DFT results

Compound, Symmetry, System, Functional, Result
CsNaI2, P4/nmm, -, PBEsol, "lowest optical phonon frequency at Γ (imaginary shown as negative) 14.78 cm-1; orientationally averaged electronic relative permittivity ε_r,∞ 3.006; n_∞ (orientational average) 1.734; signed birefringence (n_ε − n_ω) -0.010"
Cr3Ge, Pm-3n, -4.5% biaxial strain in the (111) plane, v2-sregTM, electronic density of states near the Fermi level (within about 0.2 eV) 0.734 states/eV per atom